| Formula | Symmetry | Method | Result |
|---|---|---|---|
| PtAgCu2 | R3m | SevenNet-l3i5 (machine-learned potential) | polycrystalline shear modulus in the Voigt-Reuss-Hill approximation 47.15 GPa; VRH-averaged elastic modulus E 129.9 GPa; single-crystal elastic constant C11 292.0 GPa; single-crystal elastic constant C12 169.2 GPa; single-crystal elastic constant C13 110.0 GPa; single-crystal elastic constant C33 248.7 GPa |
| TiNb | Pm-3m | WC | volume per atom 16.8 A^3/atom |